Computed values

Fe2O5Sr (C2/c, monoclinic)
functional: r2SCAN+U
calculated band gap: 0.65 eV

Bi2Te5V (P-1, triclinic)
functional: r2SCAN+rVV10
calculated band gap: 0.00 eV

BaBi3Fe5K2MnO15 (P-1, triclinic)
functional: DFT-r2SCAN
calculated band gap: 1.43 eV

FeRuSc2Te6 (Pc, monoclinic)
functional: r2SCAN+rVV10
calculated band gap: 0.00 eV

Y3ZrP4 (R-3m)
functional: DFT-r2SCAN
calculated band gap: 0.00 eV

Ag22Cd14S9Zn8 (P-4m2, tetragonal)
functional: DFT-HSE06
calculated band gap: 0.00 eV

Al2Ge (Cmcm), no spin
functional: DFT-r2SCAN
calculated band gap: 0.00 eV

Ag3Bi3GaSc (P3m1, trigonal)
functional: r2SCAN+rVV10
calculated band gap: 0.00 eV

BaMgTe4Ti (I-4, tetragonal)
functional: DD-r2SCANH with spin-orbit coupling
calculated band gap: 1.75 eV

Mg19N10O2Si (P6_3/mmc, hexagonal)
functional: DFT-r2SCAN
calculated band gap: 0.51 eV

AlAs3Ca3 (Cmce, orthorhombic)
functional: G0W0 with spin-orbit coupling
calculated band gap: 2.03 eV

AlLi5S4 (Pnma, orthorhombic)
functional: DFT-HSE06
calculated band gap: 4.22 eV